First-principles data

Compound, Method, Remark, Result
film of ZrSi₃ on a-ZrO₂, r2SCAN meta-GGA, a learned potential made the glass, work function Φ of the detached electrode 4.162 eV; unrelaxed work of separation 1.858 J m-2
film of Ta₃Si on a-ZrO₂, r2SCAN meta-GGA, a learned potential made the glass, work function Φ of the detached electrode 3.851 eV; unrelaxed work of separation 2.926 J m-2
film of Pt₃Ti on a-HfO₂, r2SCAN meta-GGA, a learned potential made the glass, work function Φ of the detached electrode 4.452 eV; unrelaxed work of separation 2.200 J m-2
film of crystalline Ta₃NbN₄ on a-HfO₂, r2SCAN meta-GGA, a learned potential made the glass, work function Φ of the detached electrode 5.065 eV; unrelaxed work of separation 1.042 J m-2
film of Au₃W on a-HfO₂, r2SCAN meta-GGA, a learned potential made the glass, work function Φ of the detached electrode 4.830 eV; unrelaxed work of separation 0.844 J m-2
crystalline Hf3WC4 on amorphous HfO2 with 4.5 O/nm² between them, r2SCAN meta-GGA, a learned potential made the glass, work function Φ of the detached electrode 4.976 eV
film of Zr₃Al on a-Al₂O₃, r2SCAN meta-GGA, a learned potential made the glass, work function Φ of the detached electrode 3.392 eV; unrelaxed work of separation 2.849 J m-2
largely disordered SrTi on amorphous HfO2 with 4.5 O/nm² between them, r2SCAN meta-GGA, a learned potential made the glass, work function Φ of the detached electrode 2.884 eV
"film of largely disordered AuLu on a-ZrO₂, interfacial oxygen 2 nm⁻²", r2SCAN meta-GGA, a learned potential made the glass, work function Φ of the detached electrode 3.493 eV; unrelaxed work of separation 4.168 J m-2
largely disordered AuTi on amorphous HfO2 with 4.5 O/nm² between them, r2SCAN meta-GGA, a learned potential made the glass, work function Φ of the detached electrode 4.457 eV
largely disordered Ca3W on amorphous ZrO2 with 7 O/nm² between them, r2SCAN meta-GGA, a learned potential made the glass, work function Φ of the detached electrode 3.033 eV
film of Ti₃Pt on a-HfO₂, r2SCAN meta-GGA, a learned potential made the glass, work function Φ of the detached electrode 3.598 eV; unrelaxed work of separation 3.593 J m-2
"film of crystalline WAlN₂ on a-HfO₂, interfacial oxygen 7 nm⁻²", r2SCAN meta-GGA, a learned potential made the glass, work function Φ of the detached electrode 6.135 eV
film of crystalline W on a-HfO₂, r2SCAN meta-GGA, a learned potential made the glass, work function Φ of the detached electrode 4.810 eV; unrelaxed work of separation 2.805 J m-2
crystalline NbTiC2 on amorphous Al2O3, r2SCAN meta-GGA, a learned potential made the glass, work function Φ of the detached electrode 3.638 eV; unrelaxed work of separation 1.161 J m-2
"film of crystalline WAlC₂ on a-HfO₂, interfacial oxygen 4.5 nm⁻²", r2SCAN meta-GGA, a learned potential made the glass, work function Φ of the detached electrode 5.373 eV